When a surface Co atom (bonded to 9 Co, and to W of the adsorbate; 0.1 Å above the adsorbate-free surface's top heavy atom) beside reacted W(CO)6 (split into C5O5W (on Co) and CO (on Co)) on bare (0001)-oriented cobalt surface (surface coverage 1.19 nm⁻²) is calculated with RPBE ΔSCF on r2SCAN+rVV10 geometries (remark: its lab check passed, but had no case like this; other products may be lower; about the mean of a spin-split line), the Co 2p3/2 core-level shift with respect to the substrate line is -0.17 eV. We ran PBEsol ΔSCF on r2SCAN+rVV10 geometries on a surface Co atom (bonded to 7 Si, and to Cl of the adsorbate; 0.5 Å below the adsorbate-free surface's top heavy atom) beside reacted SiH2Cl2 (split into ClH2Si (on Co and Si) and Cl (on Co and Si)) on pristine CoSi₂(111) terminated by a complete Si–Co–Si triple layer (surface coverage 0.91 nm⁻²) (remark: its lab check passed, but had no case like this; other products may be lower) and found that its Co 2p3/2 core-level shift with respect to the substrate line is -0.28 eV. We ran PBEsol ΔSCF on r2SCAN+rVV10 geometries on a Co atom (bonded to 4 C, and to 2 Si and 2 Ni of the surface) of intact adsorbed CoCp(CO)2 on bare, unpassivated NiSi(010) (space group No. 62, Pnma setting, b shortest) (surface coverage 0.89 nm⁻²) (remark: not checked against measurements; the thin slab distorts; the surface is metastable, as it has a lower form; partly dissociated, with a bond stretched by over 18%; a bond of the surface opens; less sure for a transition metal in a compound) and found that its core-level Co 2p3/2 binding-energy shift (relative to Co bonded to 7 C in gaseous CoCp(CO)2, after adding the adsorbate-free surface's work function) is -2.87 eV. We ran HSE06 ΔSCF on r2SCAN+rVV10 geometries on a Co atom (in C7H5CoO2; bonded to 7 C, and to Si of the surface) of reacted CoCp(CO)2 (inserted into a surface Si-O bond) on amorphous SiO₂ after drying, with 1.4 free OH/nm² and exposed, strained Si centers (surface coverage 0.69 nm⁻²) (remark: not checked against measurements; one small patch, and a learned potential made the glass; the surface is metastable, as it has a lower form; other products may be lower; less sure for a transition metal in a compound) and found that its core-level Co 2p3/2 binding-energy shift (relative to Co bonded to 7 C in gaseous CoCp(CO)2) is 0.74 eV. We ran r2SCAN ΔSCF on r2SCAN+rVV10 geometries on a Co atom (bonded to 7 C, and to 2 Ru of the surface) of intact adsorbed CoCp(CO)2 on bare Ru(0001) (coverage 0.99 per nm²) (remark: not checked against measurements; at best metastable, as a reacted form is lower; less sure for a transition metal in a compound) and found that its core-level Co 2p3/2 binding-energy shift (relative to Co bonded to 7 C in gaseous CoCp(CO)2, after adding the adsorbate-free surface's work function) is -2.36 eV, its initial-state part of the Co 2p3/2 shift (relative to Co bonded to 7 C in gaseous CoCp(CO)2, after adding the adsorbate-free surface's work function) is 0.90 eV and its final-state (screening) part of the Co 2p3/2 shift (relative to Co bonded to 7 C in gaseous CoCp(CO)2, after adding the adsorbate-free surface's work function) is -3.26 eV. When a Co atom (bonded to 3 C and N, and to Si of the surface) of intact adsorbed Co(CO)3(NO) on pristine p(2×2)-reconstructed Si(100) with buckled dimers (surface coverage 0.85 nm⁻²) is calculated with r2SCAN ΔSCF on r2SCAN+rVV10 geometries (remark: not checked against measurements; less sure for a transition metal in a compound), the Co 2p3/2 binding energy shift vs. gaseous Co(CO)₃(NO) (reference Co bonded to N and 3 C) is -2.50 eV, the initial-state part of the Co 2p3/2 shift (relative to Co bonded to N and 3 C in gaseous Co(CO)3(NO)) is -0.07 eV and the final-state (screening) part of the Co 2p3/2 shift (relative to Co bonded to N and 3 C in gaseous Co(CO)3(NO)) is -2.43 eV. When a Co atom (in C6H5CoO; bonded to 6 C, and to 2 Mo of the surface) of the adsorbed product of the step CoCp(CO)2 → Co(C5H5)(CO)* + CO* on bare (110)-oriented molybdenum surface (surface coverage 0.89 nm⁻²) is calculated with RPBE ΔSCF on r2SCAN+rVV10 geometries (remark: not checked against measurements; the product may have lower forms; less sure for a transition metal in a compound), the core-level Co 2p3/2 binding-energy shift (relative to Co bonded to 7 C in gaseous CoCp(CO)2, after adding the adsorbate-free surface's work function) is -3.02 eV.